According to HSE06 hybrid DFT, Ca2HfNbSb4 in #10 has a wavenumber of the lowest-lying optical phonon at the Brillouin zone centre (negative if imaginary) of 42.49 cm-1.
According to SevenNet-l3i5+D3(BJ) (machine-learned potential), AcCuSeO6 in P312 (on the lattice of AcCuTeO6) has a wavenumber of the lowest-lying optical phonon at the Brillouin zone centre (negative if imaginary) of 88.51 cm-1.